{"formula": "SnTe5", "sg": "P2/m, no. 10", "xc": "PET-MAD-S 1.6 (machine-learned potential)", "shear modulus (VRH average) [GPa]": 11.49, "Young's modulus (Voigt–Reuss–Hill average) [GPa]": 30.81, "Poisson's ratio (Voigt–Reuss–Hill average)": 0.342, "polycrystalline longitudinal sound velocity [km/s]": 2.740, "vt (polycrystal) [km/s]": 1.344, "Debye temperature from elastic constants [K]": 140.2}
{"formula": "SnPt2O6", "sg": "C2/m, no. 12", "case": "sheet, 1 ML", "xc": "r2SCAN+D3(BJ)", "energy of cleavage [J/m²]": 0.45}
{"formula": "K2TlCl3", "sg": "Immm, no. 71", "xc": "rVV10+SOC", "remark": "doubtful", "harmonic mean of the directional hole effective masses [mₑ]": 0.914}
{"formula": "Au5Ag4Ge(110) slab", "sg": "P4/mmm, no. 123", "case": "8.2 Å thick film", "xc": "DFT-PBEsol", "surface formation energy [J/m²]": 1.09}